We ran r2SCAN+rVV10 on rescaled PBEsol geometries on the (501) surface of Pt (platinum) (Fm-3m) (non-reconstructed, misoriented from the (100) plane) (remark: not checked against measurements) and found that its specific surface energy is 2.4 J/m^2. Experimentally, Pt (Fm-3m) has a mean surface energy of 2.28 J/m² (solid at melting point).